## trigonal Hg₂PtCu₃ intermetallic [P3̄m1]
HSE06 results
lowest ω_opt(Γ) (< 0 if imaginary): 57.21 1/cm

## Sr2IrAgC [P4/mmm]
PBEsol results
lowest ω_opt(Γ) (< 0 if imaginary): 15.92 1/cm

## rhombohedral scandium barium tin oxide (Sc₂BaSnO₆) [R3]
r2SCAN results
lowest ω_opt(Γ) (< 0 if imaginary): 106.7 1/cm
mean electronic dielectric constant ε∞: 4.263
directionally averaged long-wavelength refractive index: 2.065
ne − no: -0.073

## Mn2CdSi [P4/mmm]
PET-OMat-S (machine-learned potential) results
lowest ω_opt(Γ) (< 0 if imaginary): 94.49 1/cm

## tetragonal WRh intermetallic [P4/mmm]
LDA results
lowest ω_opt(Γ) (< 0 if imaginary): 144.4 1/cm

## tetragonal silver aluminum telluride (AgAlTe₂) [I4̄2d]
PBEsol results
lowest ω_opt(Γ) (< 0 if imaginary): 32.45 1/cm
lattice thermal conductivity (κxx + κyy + κzz)/3 at room temperature: 2.416 W m-1 K-1
lattice thermal conductivity perpendicular to the c axis at room temperature: 2.473 W m-1 K-1
κph ∥ c at room temperature: 2.301 W m-1 K-1
isotropic average of the lattice thermal conductivity tensor at room temperature in the absence of isotopic disorder: 2.429 W m-1 K-1

## tetragonal SrAgSCl [P4/nmm], +2.4% uniaxial strain along [001], other dimensions held
PBEsol results
lowest ω_opt(Γ) (< 0 if imaginary): 39.45 1/cm

## InAl2N3 [P3m1], at 4.5 GPa
PBEsol results
lowest ω_opt(Γ) (< 0 if imaginary): 102.8 1/cm
lattice thermal conductivity (κxx + κyy + κzz)/3 at room temperature: 86.62 W m-1 K-1
lattice thermal conductivity perpendicular to the c axis at room temperature: 108.0 W m-1 K-1
κph ∥ c at room temperature: 43.75 W m-1 K-1
isotropic average of the lattice thermal conductivity tensor at room temperature in the absence of isotopic disorder: 87.17 W m-1 K-1

## MnCd3O4 [Pmmm]
MACE-MPA-0 (machine-learned potential) results
remark: not the ground state
lowest ω_opt(Γ) (< 0 if imaginary): 83.26 1/cm

## B2 NiMn, +1.5% uniaxial strain along [001]
PBEsol results
lowest ω_opt(Γ) (< 0 if imaginary): 256.6 1/cm

## Ta2WMoP4 [Amm2]
PET-OMat-S (machine-learned potential) results
lowest ω_opt(Γ) (< 0 if imaginary): 101.9 1/cm

## trigonal Sb₄Se₄BrCl₃ [P3m1], -3.6% uniaxial strain along [1-100]
MACE-MPA-0+D3(BJ) (machine-learned potential) results
lowest ω_opt(Γ) (< 0 if imaginary): 26.73 1/cm

## cubic IrAg₇ intermetallic [Fm3̄m]
r2SCAN results
lowest ω_opt(Γ) (< 0 if imaginary): 75.79 1/cm

## B5PAs3Sb [R3m]
r2SCAN results
lowest ω_opt(Γ) (< 0 if imaginary): 86.52 1/cm

## La2PtGe [Amm2]
HISS results
lowest ω_opt(Γ) (< 0 if imaginary): 68.12 1/cm

## Ta2CrMn2Re [C2/m]
PBEsol results
lowest ω_opt(Γ) (< 0 if imaginary): 105.8 1/cm

## monoclinic indium gallium aluminum phosphide (In₂GaAlP₄) [Cm], -1.2% biaxial strain in the (100) plane
PBEsol results
lowest ω_opt(Γ) (< 0 if imaginary): 57.81 1/cm

## SnSiC [Imm2], on the lattice of GeSiC
r2SCAN results
lowest ω_opt(Γ) (< 0 if imaginary): 57.07 1/cm

## Au3TaSeTe3 [R3m]
optB88-vdW results
lowest ω_opt(Γ) (< 0 if imaginary): 26.33 1/cm

## tetragonal B₃N₂P [I4̄m2]
PET-MAD-S 1.6 (machine-learned potential) results
lowest ω_opt(Γ) (< 0 if imaginary): 377.5 1/cm
lattice thermal conductivity (κxx + κyy + κzz)/3 at room temperature: 165.0 W m-1 K-1
lattice thermal conductivity perpendicular to the c axis at room temperature: 192.6 W m-1 K-1
isotropic average of the lattice thermal conductivity tensor at room temperature in the absence of isotopic disorder: 180.3 W m-1 K-1

## monoclinic CsRbThGeS₄ [P2/m]
HSE06 results
lowest ω_opt(Γ) (< 0 if imaginary): -108.2 1/cm

## Rb2MgSiS4 [I-42m]
r2SCAN results
lowest ω_opt(Γ) (< 0 if imaginary): 54.18 1/cm

## inverse Heusler Mn₂RuSn
PET-OMat-S (machine-learned potential) results
lowest ω_opt(Γ) (< 0 if imaginary): 146.1 1/cm

## orthorhombic rubidium sodium hydride (RbNa₂H₃) [Immm], +1.5% uniaxial strain along [001]
PBEsol results
lowest ω_opt(Γ) (< 0 if imaginary): 72.76 1/cm

## hexagonal iridium telluride (Ir₂Te) [P6₃/mmc]
HISS results
lowest ω_opt(Γ) (< 0 if imaginary): 47.32 1/cm

## hexagonal cobalt silicide (Co₂Si) [P6̄2m]
r2SCAN results
lowest ω_opt(Γ) (< 0 if imaginary): 134.6 1/cm

## tetragonal potassium barium bismuth antimonide (K₂Ba₂BiSb) [P4̄m2], -1.5% biaxial strain in the (100) plane
r2SCAN results
lowest ω_opt(Γ) (< 0 if imaginary): 29.49 1/cm
mean electronic dielectric constant ε∞: 5.795
directionally averaged long-wavelength refractive index: 2.407

## trigonal HfSSe [P3m1], at 2 GPa
PET-OMat-S+D3(BJ) (machine-learned potential) results
lowest ω_opt(Γ) (< 0 if imaginary): 21.74 1/cm

## MgZn4SSe4 [R3m]
PET-OMat-S (machine-learned potential) results
lowest ω_opt(Γ) (< 0 if imaginary): 34.60 1/cm
lattice thermal conductivity (κxx + κyy + κzz)/3 at room temperature: 10.11 W m-1 K-1
lattice thermal conductivity perpendicular to the c axis at room temperature: 10.93 W m-1 K-1
κph ∥ c at room temperature: 8.450 W m-1 K-1
isotropic average of the lattice thermal conductivity tensor at room temperature in the absence of isotopic disorder: 10.51 W m-1 K-1

## SnPt2Se6 [P-3m1], +0.5% biaxial strain in the (0001) plane
rVV10 results
lowest ω_opt(Γ) (< 0 if imaginary): 24.63 1/cm

## RhCuTe4 [P2/m], -1.6% uniaxial strain along [100]
SevenNet-l3i5 (machine-learned potential) results
lowest ω_opt(Γ) (< 0 if imaginary): 36.74 1/cm

## Nb3CrC4 [Pm-3m], -2% biaxial strain in the (001) plane
PET-OMat-S (machine-learned potential) results
lowest ω_opt(Γ) (< 0 if imaginary): -53.79 1/cm